Calculated properties

A Ga atom (bonded to 4 O; 3.37 Å from the defect) at an O vacancy holding one H (charge +1; as H on metal; the missing O was bonded to 2 In and 2 Zn; nearest metals In at 2.0 Å, Zn at 2.2 Å, In at 2.2 Å, Zn at 2.3 Å and Ga at 3.4 Å) in a-InGaZnO4 at a low density of 5.24 g/cm³ was studied in r2SCAN (remark: not checked against measurements; a learned potential made the glass; without the cell's charged background, about 0.2 eV higher per unit of positive charge; with the core hole its sign may differ), where its initial-state Ga 1s binding energy relative to the average for gallium in the defect-free film equals 0.40 eV and its Ga 1s binding energy shift in the initial-state approximation, relative to the same atom without the defect equals 0.23 eV.

The band of the O-H stretch of OH bonded to Si (2 modes per cell) at the reacting site before the step O-H* + Si(nPr)Cl3 → O-SiCl3* + C3H8 on alpha-cristobalite SiO2 (101) surface carrying 4.9 × 10¹⁴ single silanols/cm² (1.6 nm² surface cell) was studied in r2SCAN+rVV10 (remark: not checked against measurements), where its per-cell infrared absorption intensity for light polarized normal to the surface equals 8.8 km/mol.